{"compound": "B1 Na3 S3", "space_group": "C2/c", "system": "chlorine substituting for sulfur (site 2 of 2), 1 in 12", "method": "HSE06", "calculated widest gap near the Fermi level [eV]": 1.717, "calculated gap between filled and empty levels [eV]": 1.717, "net spin moment of the cell [μB]": 1, "largest spin moment on one atom [μB]": 0.281}
{"compound": "Al3 Ga4 In1 N8", "space_group": "Cm", "method": "HSE06", "calculated widest gap near the Fermi level [eV]": 3.166, "calculated gap between filled and empty levels [eV]": 3.166}
{"compound": "Co1 Mg2 O6 W1", "space_group": "R3", "method": "PBEsol", "remark": "doubtful", "calculated widest gap near the Fermi level [eV]": 0.403}
{"compound": "Al2 As1 In1 Sb2", "space_group": "P1", "method": "HSE06", "calculated widest gap near the Fermi level [eV]": 0.950, "calculated gap between filled and empty levels [eV]": 0.950}
{"compound": "MgCd3S2Se2", "space_group": "Amm2", "system": "neutral S vacancy (next to 2 Cd and 2 Mg), 32-atom cell", "method": "HSE06", "calculated widest gap near the Fermi level [eV]": 2.137, "calculated gap between filled and empty levels [eV]": 2.137}
{"compound": "alpha-CdP2", "system": "zinc substituting for phosphorus (site 2 of 2), 1 in 16", "method": "LDA", "calculated widest gap near the Fermi level [eV]": 0.453, "calculated gap between filled and empty levels [eV]": 0.000, "measured": "undoped CdP2 (phase not stated): band gap = 2.02 eV"}
{"compound": "trigonal Na3InCl6", "space_group": "P-31c", "method": "HSE06", "calculated widest gap near the Fermi level [eV]": 5.360, "calculated gap between filled and empty levels [eV]": 5.360}
{"compound": "Ca1 Sr5", "space_group": "Pmmn", "system": "zirconium substituting for calcium, 1 in 4", "method": "r2SCAN0", "remark": "doubtful", "calculated widest gap near the Fermi level [eV]": 0.617, "calculated gap between filled and empty levels [eV]": 0.617, "net spin moment of the cell [μB]": 4}
{"compound": "Cl5 Co1 Cs3", "space_group": "I4/mcm", "system": "neutral interstitial copper atom, 36-atom cell", "method": "HSE06", "remark": "doubtful", "calculated widest gap near the Fermi level [eV]": 1.062}
{"compound": "At1 Ba1 H2", "space_group": "Cm", "method": "PBE0", "remark": "doubtful: it relaxed to a cell whose proportions differ from the given one's by over 8%", "calculated widest gap near the Fermi level [eV]": 4.726, "calculated gap between filled and empty levels [eV]": 4.726}
{"compound": "Ba2 Br1 C1 I1 N2", "space_group": "Cm", "method": "sX-LDA", "calculated widest gap near the Fermi level [eV]": 4.467, "calculated gap between filled and empty levels [eV]": 4.467}
{"compound": "Pb7 Se6 Te1", "space_group": "P-1", "system": "neutral missing lead atom (site 4 of 4), 28-atom cell", "method": "HSE06", "calculated widest gap near the Fermi level [eV]": 0.960, "calculated gap between filled and empty levels [eV]": 0.000}
{"compound": "Hg4 Se1 Te4 Zn1", "space_group": "I-4", "system": "neutral interstitial tellurium, 30-atom cell", "method": "HSE06", "calculated widest gap near the Fermi level [eV]": 0.684, "calculated gap between filled and empty levels [eV]": 0.684}
{"compound": "ordered Hf0.5Ti0.5O2", "space_group": "Pnc2", "system": "neutral titanium antisite on the hafnium site, 24-atom cell", "method": "HISS", "calculated widest gap near the Fermi level [eV]": 5.238, "calculated gap between filled and empty levels [eV]": 5.238, "measured": "Hf0.5Ti0.5O2 (orthorhombic, Pbcn): optical gap = 3.42 eV (film, annealed, indirect allowed transition, XPS Hf:Ti 0.38:0.62, optical absorption)"}
{"compound": "Ag3 O8 Pd1 Sc3", "space_group": "C2/m", "method": "HSE06", "calculated widest gap near the Fermi level [eV]": 2.403, "calculated gap between filled and empty levels [eV]": 2.403}
{"compound": "O6 Rh1 Ru1 Sr2", "space_group": "R-3", "system": "neutral missing oxygen atom, 30-atom cell", "method": "HSE06", "calculated widest gap near the Fermi level [eV]": 1.335, "calculated gap between filled and empty levels [eV]": 1.335, "net spin moment of the cell [μB]": 9, "largest spin moment on one atom [μB]": 2.488}
{"compound": "Al2 B1 In1 N4", "space_group": "P-42m", "system": "neutral aluminum antisite on the indium site, 32-atom cell", "method": "PBEsol+D3", "calculated widest gap near the Fermi level [eV]": 2.440, "calculated gap between filled and empty levels [eV]": 2.440}
{"compound": "Ge2 Hf1 O6 Ti1", "space_group": "R3m", "method": "HSE06", "calculated widest gap near the Fermi level [eV]": 3.419, "calculated gap between filled and empty levels [eV]": 3.419}
{"compound": "LiFeO3", "space_group": "R-3", "system": "neutral Li vacancy, 40-atom cell", "method": "HSE12s", "calculated widest gap near the Fermi level [eV]": 1.602, "calculated gap between filled and empty levels [eV]": 0.000, "net spin moment of the cell [μB]": 1, "largest spin moment on one atom [μB]": 3.257}
{"compound": "Ag1 O7 Sc1 V2", "space_group": "C2", "system": "tungsten substituting for vanadium, 1 in 6", "method": "DD-RSH-CAM", "calculated widest gap near the Fermi level [eV]": 4.383, "calculated gap between filled and empty levels [eV]": 4.383, "net spin moment of the cell [μB]": 1, "largest spin moment on one atom [μB]": 0.981}
{"compound": "β-HgB4O7", "method": "HSE06", "calculated widest gap near the Fermi level [eV]": 4.167, "calculated gap between filled and empty levels [eV]": 3.578}
{"compound": "Ag2 Sn1 Te3", "space_group": "Fdd2", "system": "zinc substituting for silver (site 1 of 3), 1 in 8", "method": "HSE06", "calculated widest gap near the Fermi level [eV]": 0.514, "calculated gap between filled and empty levels [eV]": 0.000, "measured": "undoped Ag2 Sn1 Te3 (phase not stated): band gap = 0.08 eV (thermal gap, transport)"}
{"compound": "Sn6SiO8", "space_group": "I-4m2", "method": "B1WC", "calculated widest gap near the Fermi level [eV]": 2.319, "calculated gap between filled and empty levels [eV]": 2.319}
{"compound": "Ba1 Cu3 O4", "space_group": "Cmmm", "system": "germanium substituting for copper (site 2 of 2), 1 in 12", "method": "HSE06", "remark": "doubtful", "calculated widest gap near the Fermi level [eV]": 0.869, "calculated gap between filled and empty levels [eV]": 0.190, "net spin moment of the cell [μB]": 5, "largest spin moment on one atom [μB]": 0.651}